compound, case, functional, remark, ETS relative to the gas-phase reactant [eV]
IrCl(CO)3* dissociation into IrCl(CO)2* and CO* on Al-precovered Ir(111) (11.6 Al/nm²), simulation cell of 1.03 nm² in the surface plane, r²SCAN+rVV10//rev-vdW-DF2, "the same calculation in rev-vdW-DF2 missed its lab check on clean surfaces' barriers; the search may have missed a lower arrangement of the layer; the path may rise further; only an estimate, as no saddle converged; further bonds break past the saddle", -0.07
reaction Ru(acac)2(CO)2* → Ru(acac)2(CO)* + CO* on Ru(0001) precovered with 5.0 CH3 per nm², "1.59 nm² cell, acac: acetylacetonate", rev-vdW-DF2, this method missed its lab check on clean surfaces' barriers; any barrier to entering the layer is left out, -1.30
H-elimination step Mo((CH3)3CN)2(N(CH3)2)2* → Mo((CH3)3CN)2(CH3NCH2)(N(CH3)2)* + H* on an Mo(110) surface carrying 14.3 Si atoms nm⁻², simulation cell of 1.75 nm² in the surface plane, r²SCAN+rVV10//rev-vdW-DF2, the same calculation in rev-vdW-DF2 missed its lab check on clean surfaces' barriers, -0.70
"splitting of an acac ligand from adsorbed Rh(acac)3, giving adsorbed Rh(acac)2 and co-adsorbed acac, on the rhodium (111) surface precovered with 3.2 C2H5 per square nanometre", "1.57 nm² cell, acac: acetylacetonate", RPBE//rev-vdW-DF2, any barrier to entering the layer is left out; DFT didn't follow the whole path, 5.13